Na4WSe4S in P-1, triclinic | r2SCAN meta-GGA | ΔHf -0.95 eV/atom
scandium iron silicide Sc2Fe3Si3 in P4/nmm, tetragonal | r2SCAN meta-GGA | ΔHf -0.56 eV/atom
Cu2GeO4 in I41/a | r2SCAN+U | ΔHf -1.16 eV/atom
strontium silver niobium oxide Sr3AgNb3O11 in Cmc2_1, orthorhombic | r2SCAN meta-GGA | ΔHf -2.92 eV/atom